{"compound": "Ir4ZnGa2Ge3", "space_group": "P21212", "method": "DFT (r2SCAN)", "net magnetization [μ_B/atom]": 0.00}
{"compound": "ScNi", "space_group": "No. 221", "method": "r2SCAN+rVV10", "net magnetization [μ_B/atom]": 0.00}